Simulation summary

Rb4Mg3H10 (Cmce), at 300 K
functional: DFT-r2SCAN
frequency ω at which the normalized cumulative κ_L of 100 nm grains reaches 50%: 42 1/cm
frequency ω at which the normalized cumulative κ_L of 100 nm grains reaches 90%: 167 1/cm

luberoite (Pt5Se4), at 600 K
functional: DFT-r2SCAN
frequency ω at which the normalized cumulative κ_L of 100 nm grains reaches 50%: 57 1/cm
frequency ω at which the normalized cumulative κ_L of 100 nm grains reaches 90%: 113 1/cm

ZnNi4O5 (C2/m), at 600 K
functional: r2SCAN+U
frequency ω at which the normalized cumulative κ_L of 100 nm grains reaches 50%: 111 1/cm
frequency ω at which the normalized cumulative κ_L of 100 nm grains reaches 90%: 280 1/cm

BaBe2(BO3)2 (Fddd), at 300 K
functional: DFT-r2SCAN
frequency ω at which the normalized cumulative κ_L of 100 nm grains reaches 50%: 105 1/cm
frequency ω at which the normalized cumulative κ_L of 100 nm grains reaches 90%: 528 1/cm

sodium orthothiostannate (P-42_1c), at 300 K
functional: DFT-r2SCAN
frequency ω at which the normalized cumulative κ_L of 100 nm grains reaches 50%: 40 1/cm
frequency ω at which the normalized cumulative κ_L of 100 nm grains reaches 90%: 165 1/cm

CaY3Mn4O12 (Pm), at 600 K
functional: r2SCAN+U
frequency ω at which the normalized cumulative κ_L of 100 nm grains reaches 50%: 85 1/cm
frequency ω at which the normalized cumulative κ_L of 100 nm grains reaches 90%: 362 1/cm

SrCaZnBi2 (Cmc21), at 600 K
functional: r2SCAN+rVV10
frequency ω at which the normalized cumulative κ_L of 100 nm grains reaches 50%: 38 1/cm
frequency ω at which the normalized cumulative κ_L of 100 nm grains reaches 90%: 145 1/cm

niobium trisulphide-I (P-1), at 600 K
functional: r2SCAN+rVV10
frequency ω at which the normalized cumulative κ_L of 100 nm grains reaches 50%: 80 1/cm
frequency ω at which the normalized cumulative κ_L of 100 nm grains reaches 90%: 153 1/cm

Ba3In2As4 (C2/m), at 300 K
functional: r2SCAN+rVV10
frequency ω at which the normalized cumulative κ_L of 100 nm grains reaches 50%: 44 1/cm
frequency ω at which the normalized cumulative κ_L of 100 nm grains reaches 90%: 101 1/cm

NiCr2Se4 (C2/m), at 300 K
functional: DFT-r2SCAN
frequency ω at which the normalized cumulative κ_L of 100 nm grains reaches 50%: 78 1/cm
frequency ω at which the normalized cumulative κ_L of 100 nm grains reaches 90%: 148 1/cm

ordered In1.5Al0.5O3 (R-3), at 300 K
functional: DFT-r2SCAN
frequency ω at which the normalized cumulative κ_L of 100 nm grains reaches 50%: 78 1/cm
frequency ω at which the normalized cumulative κ_L of 100 nm grains reaches 90%: 168 1/cm

Zn2TeO5 (C2/c), at 300 K
functional: DFT-r2SCAN
frequency ω at which the normalized cumulative κ_L of 100 nm grains reaches 50%: 72 1/cm
frequency ω at which the normalized cumulative κ_L of 100 nm grains reaches 90%: 316 1/cm

HoAlO3 (Pnma), at 600 K
functional: DFT-r2SCAN
frequency ω at which the normalized cumulative κ_L of 100 nm grains reaches 50%: 84 1/cm
frequency ω at which the normalized cumulative κ_L of 100 nm grains reaches 90%: 479 1/cm

Ca2MgS3 (P-3m1), at 300 K
functional: DFT-r2SCAN
frequency ω at which the normalized cumulative κ_L of 100 nm grains reaches 50%: 137 1/cm
frequency ω at which the normalized cumulative κ_L of 100 nm grains reaches 90%: 244 1/cm

BiIn2S4 (P4/nnc), at 600 K
functional: r2SCAN+rVV10
frequency ω at which the normalized cumulative κ_L of 100 nm grains reaches 50%: 42 1/cm
frequency ω at which the normalized cumulative κ_L of 100 nm grains reaches 90%: 110 1/cm

NaSr3Gd(PO4)3F (P-3), at 600 K
functional: DFT-r2SCAN
frequency ω at which the normalized cumulative κ_L of 100 nm grains reaches 50%: 53 1/cm
frequency ω at which the normalized cumulative κ_L of 100 nm grains reaches 90%: 183 1/cm

SrCaSeS (R3m), at 600 K
functional: r2SCAN+rVV10
frequency ω at which the normalized cumulative κ_L of 100 nm grains reaches 50%: 76 1/cm
frequency ω at which the normalized cumulative κ_L of 100 nm grains reaches 90%: 144 1/cm

MgMn2WO6 (P2_1/c), at 300 K
functional: r2SCAN+U
frequency ω at which the normalized cumulative κ_L of 100 nm grains reaches 50%: 71 1/cm
frequency ω at which the normalized cumulative κ_L of 100 nm grains reaches 90%: 304 1/cm

CsAlSiO4 (Pna21), at 300 K
functional: DFT-r2SCAN
frequency ω at which the normalized cumulative κ_L of 100 nm grains reaches 50%: 174 1/cm
frequency ω at which the normalized cumulative κ_L of 100 nm grains reaches 90%: 520 1/cm

Sr3InCrO6 (R-3c), at 600 K
functional: r2SCAN+U
frequency ω at which the normalized cumulative κ_L of 100 nm grains reaches 50%: 78 1/cm
frequency ω at which the normalized cumulative κ_L of 100 nm grains reaches 90%: 210 1/cm

WMoTe3Se (P-6m2), at 300 K
functional: r2SCAN+rVV10
frequency ω at which the normalized cumulative κ_L of 100 nm grains reaches 50%: 68 1/cm
frequency ω at which the normalized cumulative κ_L of 100 nm grains reaches 90%: 107 1/cm

Ca2MnAs2 (Ibam), at 600 K
functional: DFT-r2SCAN
frequency ω at which the normalized cumulative κ_L of 100 nm grains reaches 50%: 56 1/cm
frequency ω at which the normalized cumulative κ_L of 100 nm grains reaches 90%: 151 1/cm

NiPdS4 (C2/c), at 600 K
functional: r2SCAN+rVV10
frequency ω at which the normalized cumulative κ_L of 100 nm grains reaches 50%: 66 1/cm
frequency ω at which the normalized cumulative κ_L of 100 nm grains reaches 90%: 162 1/cm

Rb2NaVOF5 (I4mm), at 300 K
functional: r2SCAN+U
frequency ω at which the normalized cumulative κ_L of 100 nm grains reaches 50%: 52 1/cm
frequency ω at which the normalized cumulative κ_L of 100 nm grains reaches 90%: 146 1/cm

Ba2AgTaO6 (Fm-3m), at 300 K
functional: DFT-r2SCAN
frequency ω at which the normalized cumulative κ_L of 100 nm grains reaches 50%: 90 1/cm
frequency ω at which the normalized cumulative κ_L of 100 nm grains reaches 90%: 263 1/cm

MnAlSi (I4mm), at 600 K
functional: DFT-r2SCAN
frequency ω at which the normalized cumulative κ_L of 100 nm grains reaches 50%: 216 1/cm
frequency ω at which the normalized cumulative κ_L of 100 nm grains reaches 90%: 353 1/cm

AuScO2 (R-3m), at 600 K
functional: DFT-r2SCAN
frequency ω at which the normalized cumulative κ_L of 100 nm grains reaches 50%: 113 1/cm
frequency ω at which the normalized cumulative κ_L of 100 nm grains reaches 90%: 320 1/cm

AgCuGeSe3 (Cc), at 300 K
functional: DFT-r2SCAN
frequency ω at which the normalized cumulative κ_L of 100 nm grains reaches 50%: 29 1/cm
frequency ω at which the normalized cumulative κ_L of 100 nm grains reaches 90%: 91 1/cm

AgGaSiS4 (I-4), at 300 K
functional: DFT-r2SCAN
frequency ω at which the normalized cumulative κ_L of 100 nm grains reaches 50%: 44 1/cm
frequency ω at which the normalized cumulative κ_L of 100 nm grains reaches 90%: 113 1/cm

CuRhAsO6 (P-31c), at 300 K
functional: DFT-r2SCAN
frequency ω at which the normalized cumulative κ_L of 100 nm grains reaches 50%: 100 1/cm
frequency ω at which the normalized cumulative κ_L of 100 nm grains reaches 90%: 260 1/cm

Ag2CdSiSe2S2 (Fmm2), at 300 K
functional: DFT-r2SCAN
frequency ω at which the normalized cumulative κ_L of 100 nm grains reaches 50%: 33 1/cm
frequency ω at which the normalized cumulative κ_L of 100 nm grains reaches 90%: 170 1/cm

Zn2Sc2O5 (R3m), at 600 K
functional: DFT-r2SCAN
frequency ω at which the normalized cumulative κ_L of 100 nm grains reaches 50%: 105 1/cm
frequency ω at which the normalized cumulative κ_L of 100 nm grains reaches 90%: 283 1/cm